DFT results

## β-Si3N4(0001) with 6.0 × 10¹⁴ cm⁻² OH and 6.0 × 10¹⁴ cm⁻² NH, (2,4-dimethylpentadienyl)(ethylcyclopentadienyl)ruthenium adsorbed, surface cell area 1.50 nm², p = 10 Pa
transition-state theory on optB88-vdW//r²SCAN+rVV10 results
remark: not checked against measurements; the slab has a lower form
log10 of the equilibrium fractional coverage by the intact molecule, ignoring reactions (250 °C): -4.1

## amorphous SiO2 with 4.1 OH/nm², isopropoxodimethylaluminium adsorbed on a full inhibitor layer of acetic acid (bound by AcOH + OH* → C2H3O2* + H2O; 3.4 per nm²), less one molecule per cell,, surface cell area 1.45 nm², p = 10 Pa
transition-state theory on r²SCAN+rVV10 results
remark: not checked against measurements; one patch of a glass that a learned potential made; the slab has a lower form; with estimated vibrations
log10 of the equilibrium fractional coverage by the intact molecule, ignoring reactions (250 °C): -2.4

## bare Ru(0001), HfCl4 adsorbed on a full inhibitor layer of butanethiol (bound by BuSH → C4H9S* + ½ H2; 5.7 per nm²), 1.57 nm² cell, gas at 10 Pa
transition-state theory on r²SCAN+rVV10 results
remark: not checked against measurements; with estimated vibrations
log10 of the equilibrium fractional coverage by the intact molecule, ignoring reactions (250 °C): -9.8

## amorphous HfO2 with 6.7 OH per nm², (cyclopentadienyl)tris(dimethylamido)hafnium adsorbed on a full inhibitor layer of 2,2,6,6-tetramethyl-3,5-heptanedione (enol) (bound by Hthd + OH* → C11H19O2* + H2O; 1.7 per nm²), 1.19 nm² cell, gas at 10 Pa
transition-state theory on ωB97M-V//r²SCAN+rVV10 results
remark: not checked against measurements; one patch of a glass that a learned potential made; with estimated vibrations
log10 of the equilibrium fractional coverage by the intact molecule, ignoring reactions (250 °C): -7.6

## bare W(110), bis(cyclopentadienyl)dimethylhafnium adsorbed on a full inhibitor layer of trimethoxy(propyl)silane (bound by Si(nPr)(OMe)3 → SiC5H13O2* + CH2O* + ½ H2; 2.0 per nm²), less one molecule per cell,, 1.48 nm² cell, gas at 10 Pa
transition-state theory on optB88-vdW//r²SCAN+rVV10 results
remark: not checked against measurements; the reference layer relaxed to a lower form; with estimated vibrations
log10 of the equilibrium fractional coverage by the intact molecule, ignoring reactions (250 °C): -0.2

## bare TiN(100), bis(ethylcyclopentadienyl)ruthenium adsorbed, 1.16 nm² cell, gas at 10 Pa
transition-state theory on optB88-vdW//r²SCAN+rVV10 results
remark: not checked against measurements; its electronic state is in doubt
log10 of the equilibrium fractional coverage by the intact molecule, ignoring reactions (250 °C): -4.0

## bare Pt(111) slab, bis(tert-butylimido)bis(dimethylamido)molybdenum adsorbed, surface cell area 1.07 nm², p = 10 Pa
transition-state theory on rev-vdW-DF2//r²SCAN+rVV10 results
remark: this method missed its lab check on desorption; its electronic state is in doubt
log10 of the equilibrium fractional coverage by the intact molecule, ignoring reactions (250 °C): 0.0

## bare Cu(111) slab, H2O adsorbed on a full inhibitor layer of pivalic acid (bound by tBuCOOH → C5H9O2* + ½ H2; 3.4 per nm²), surface cell area 1.48 nm², p = 10 Pa
transition-state theory on rev-vdW-DF2//r²SCAN+rVV10 results
remark: r2SCAN+rVV10 missed its lab check on layers' densities and losses
log10 of the equilibrium fractional coverage by the intact molecule, ignoring reactions (250 °C): -3.5